- Cs$_2$AlGaF$_8$ (I4/mmm, #139): RPA@r2SCAN (remark: doubtful: the cell and its end members may not have kept one structure) energy of mixing from CsAlF4 and CsGaF4 in the P4/mmm structure -2.258 meV/atom